SevenNet-l3i5 (machine-learned potential) predicts that Al<sub>2</sub>Ga<sub>3</sub>PAs<sub>4</sub> [R3m, rhombohedral] has a single-crystal elastic constant C44 of 27.72 GPa.
LDA predicts that 1T-titanium(IV) telluride [P-3m1, trigonal] has a DOS near E<sub>F</sub> (about ±0.2 eV) of 0.514 states/eV per atom and an average band velocity magnitude at E<sub>F</sub> of 3.999 10⁵ m/s.
WC predicts that AlNi<sub>6</sub>Si [P4/mmm, tetragonal] has a maximum local spin moment of 0.142 μB.
GFN1-xTB (tight binding) predicts that Ti<sub>4</sub>C<sub>3</sub>N [Pm-3m, cubic] has a polycrystalline shear wave velocity of 5.133 km/s and an elastic Debye temperature θ<sub>D</sub> of 799.6 K.
PBEsol predicts that ZnPd<sub>3</sub>(0001) [P6<sub>3</sub>/mmc, hexagonal] (9.0 Å film) has a work function Φ of 4.99 eV.
MACE-MPA-0 (machine-learned potential) gives substitutional Ga on the Sn site in SnGe [R-3m, rhombohedral] (1 in 14) an energy of substitution of -0.19 eV.
HSE06@PBE gives ZnCd<sub>2</sub>S<sub>2</sub>Se(0 1 0) [Imm2, orthorhombic] (12.2 Å film) an ionization potential (IP) of 6.38 eV.
PBEsol predicts that SnHfSiGeO<sub>8</sub> [Imm2, orthorhombic] has a ΔH<sub>mix</sub> relative to Sn<sub>2</sub>SiGeO<sub>8</sub> (Immm) and Hf<sub>2</sub>SiGeO<sub>8</sub> (Immm) of 9.684 meV/atom.
rigid-ion Morse (force field) gives SnGe<sub>2</sub>SiO<sub>8</sub> [P-1, triclinic] an incompressibility of 270 GPa.
revPBE predicts that the (110) surface of MgZnO2 [P4/mmm] (8.5 Å film) has an ionization potential (IP) of 4.37 eV.
LDA gives VTaC2 [P-6] a heat of formation of -0.01 eV per atom.
LDA predicts that Ni<sub>2</sub>CaSi<sub>2</sub>(1 0 0) [I4/mmm, tetragonal] (8.0 Å film) has a DOS near E<sub>F</sub> (about ±0.2 eV) of 0.587 states/eV per atom.
LDA gives the (001) surface of rutile HfO2 [P42/mnm] (8.1 Å film) a surface formation energy of 2.48 J/m^2.
PBEsol predicts that MoW [Cmme, orthorhombic] has an average volume per atom of 15.5 Å^3/atom.
PET-OMAD-S (machine-learned potential) predicts that a neutral Zr vacancy defect (site 2 of 2) in Zr<sub>3</sub>HfC<sub>4</sub> [P4/mmm, tetragonal] (32-atom cell, from the pure elements) has an E<sub>form</sub> of 9.42 eV.
PBE0@PBE predicts that a (0 0 1)-oriented surface of LaLuO<sub>3</sub> (lanthanum lutetium oxide) [P2<sub>1</sub>/m, monoclinic] (13.3 Å film) has an ionization potential (IP) of 5.67 eV.
PET-OMAD-S+D3(BJ) (machine-learned potential) predicts that an atomically thin sheet of BiSbTe<sub>3</sub> [C2/m, monoclinic] (1 layer) has an energy of cleavage of 0.75 J/m^2.
PBEsol predicts that 2H-carborundum(10-10) [P6<sub>3</sub>mc, hexagonal] (5.3 Å film, hydrogen-capped) has a surface energy γ relative to the bulk crystal and gas-phase H<sub>2</sub> of -0.014 J/m^2.
LDA gives substitutional Sb on the S site (3-fold site) in a sheet of Bi<sub>2</sub>S<sub>3</sub> (bismuth trisulfide) (1 in 18) a computed energy separation between the highest filled and lowest empty states of 0.377 eV.
MACE-MPA-0 (machine-learned potential) predicts that Al<sub>2</sub>CoZr<sub>6</sub> [P-62m, hexagonal] has a heat of formation of -0.35 eV per atom.
PBE gives GaAl5N6 [Cm] an a of 11.49 Å, a b-axis lattice constant of 3.144 Å and a lattice parameter c of 7.433 Å.
PBE gives a (0 0 1)-oriented surface of Ta<sub>2</sub>C (ditantalum carbide) [Fd-3m, cubic] (4.4 Å film) a DOS near E<sub>F</sub> (about ±0.2 eV) of 0.652 states/eV per atom.
r2SCAN gives the (11-20) surface of GaAl2Sb3 [P3m1] (8.7 Å film) an electron affinity χ of 4.02 eV.
PBEsol gives AlTh<sub>2</sub>(1 0 1) [I4/mcm, tetragonal] (9.0 Å film) a work function Φ of 3.35 eV.